tetragonal La2Ir4InSn3 (No. 115); r²SCAN; 5p-projected electron count per Sn site in the occupied bands 2.6; DOS-weighted average of E − EF over occupied Sn 5p states -3.50 eV
LiUSnS4 (Imma); r2SCAN+rVV10; electronic density of states N(EF) with SO coupling 0.25 per eV per atom
triclinic CsCuS6 (No. 2); r2SCAN+rVV10; C45 -0.4 GPa; C46 0.0 GPa; C56 -0.2 GPa
orthorhombic YPd3O6 (No. 65); r²SCAN; 4d-projected electron count per Y site in the occupied bands 1.1; DOS-weighted average of E − EF over occupied Y 4d states -4.99 eV; 4d-projected electron count per Pd site in the occupied bands 8.2; DOS-weighted average of E − EF over occupied Pd 4d states -3.79 eV; 2p-projected electron count per O site in the occupied bands 4.9; DOS-weighted average of E − EF over occupied O 2p states -4.62 eV
CaMg10Ag2 (Fmmm); r²SCAN; hyperbolic window width 0.00 eV; average interband ε₂ between 800 and 2500 nm 49
orthorhombic WNiRh (No. 44); r²SCAN; color coordinate L* 82; CIE a* 1; CIELAB b* 1; chroma (C*ab) 1
zinc-blende CoN; r²SCAN; Co 3d partial density of states at the Fermi level per eV per Co atom 0.63; N 2p partial density of states at the Fermi level per eV per N atom 0.26
tetragonal PbS (No. 139); r2SCAN+rVV10; mh* (ab plane) 0.20 m₀; hole eff. mass (c direction) 1.1 m₀ [measured: PbS (halite, Fm-3m): hole mass = 0.1 m_e (density-of-states)]
monoclinic TiMn3P2 (No. 12); r²SCAN; plasma energy 1.85 eV; √⟨v_F²⟩ 1.98 ×10⁵ m/s; ρ·λ 30.9 ×10⁻¹⁶ Ω m²; minimum plasma energy ħω_p 1.61 eV; maximum Drude plasma frequency 2.19 eV; electrical resistivity times electron mean free path (ρ·λ) for transport along the best axis 22.7 ×10⁻¹⁶ Ω m²
triclinic Li2PuMo2O10 (No. 2); r2SCAN+U; nearest-neighbour Mo–O distance 1.75 Å; nearest-neighbour Pu–O distance 1.76 Å; nearest-neighbour Li–O distance 2.00 Å
orthorhombic Ba2Ag5In4 (No. 69); r²SCAN; 5p-projected electron count per Ba site in the occupied bands 6.0; DOS-weighted average of E − EF over occupied Ba 5p states -14.25 eV; 4d-projected electron count per Ag site in the occupied bands 9.8; DOS-weighted average of E − EF over occupied Ag 4d states -5.08 eV; 5s-projected electron count per In site in the occupied bands 1.4; DOS-weighted average of E − EF over occupied In 5s states -5.64 eV
monoclinic Ca2Mg3Ag2 (No. 12); r²SCAN; modulus of rigidity (G) 20.8 GPa; Young's modulus (Y) 53.2 GPa; Poisson coefficient 0.28; crystal density 3.54 g/cc; inverse volume compressibility 40.1 GPa; A^U 0.85
YV2Ir2 (I4/mmm); r²SCAN; abs. cross section per particle volume (small sphere in water, 400–700 nm) 13 μm²/μm³; abs. cross section per particle volume (small sphere in water, 700–1350 nm) 5.4 μm²/μm³
orthorhombic WO3 (No. 57); r²SCAN; C11 201 GPa; C12 125 GPa; C13 90.5 GPa; C22 228 GPa; C23 95.5 GPa; C33 452 GPa
tetragonal Hf2NbIr (No. 123); r²SCAN; formation energy -0.51 eV/atom
orthorhombic BaCaPtSi3 (No. 69); r²SCAN; 5p-projected electron count per Ba site in the occupied bands 6.0; DOS-weighted average of E − EF over occupied Ba 5p states -13.13 eV; 5d-projected electron count per Pt site in the occupied bands 9.2; DOS-weighted average of E − EF over occupied Pt 5d states -3.47 eV; 3p-projected electron count per Si site in the occupied bands 3.3; DOS-weighted average of E − EF over occupied Si 3p states -2.83 eV
tetragonal LaPtZnGe2 (No. 129); r²SCAN; 5d-projected electron count per La site in the occupied bands 2.2; DOS-weighted average of E − EF over occupied La 5d states -2.91 eV; 4f-projected electron count per La site in the occupied bands 0.2; DOS-weighted average of E − EF over occupied La 4f states -1.83 eV; 5d-projected electron count per Pt site in the occupied bands 8.9; DOS-weighted average of E − EF over occupied Pt 5d states -4.19 eV
tetragonal YTi4Ir5 (No. 123); r²SCAN; formation energy -0.90 eV/atom
monoclinic Ca3Pd7Ga4 (No. 12); r²SCAN; unscreened free-carrier plasma energy ħω_p 3.19 eV; smallest principal Drude plasma energy ħω_p 2.45 eV; lowest plasmon frequency 11.41 eV; −ε′/ε″ (633 nm) 0.39; solar energy absorption of an opaque layer 37 %; T_vis of a 10 nm film 30 %
rhombohedral AgCrSe2 (No. 160); r²SCAN; in-plane (ab) electron effective mass 0.44 m₀; c-axis electron effective mass 0.86 m₀
monoclinic C3H8N2S2 (No. 14); r2SCAN+rVV10; nearest-neighbour H–N distance 1.02 Å; nearest-neighbour C–H distance 1.09 Å; nearest-neighbour C–N distance 1.34 Å; nearest-neighbour C–S distance 1.71 Å
rhombohedral Sb8Se9 (No. 166); r2SCAN+rVV10; bulk modulus K 35 GPa
tetragonal Ca2CuZn3Ge4 (No. 115); r²SCAN; Ca 3d partial density of states at the Fermi level per eV per Ca atom 0.20; Cu 3d partial density of states at the Fermi level per eV per Cu atom 0.13; Zn 3d partial density of states at the Fermi level per eV per Zn atom 0.014; Ge 4s partial density of states at the Fermi level per eV per Ge atom 0.042; Ge 4p partial density of states at the Fermi level per eV per Ge atom 0.36
Tl3InF4 (Pmn21); r2SCAN+rVV10; hull distance 37 meV/atom; atomization energy per atom 3.56 eV/atom; crystal density 8.30 g/cc; formation enthalpy with spin-orbit coupling -1.835 eV/atom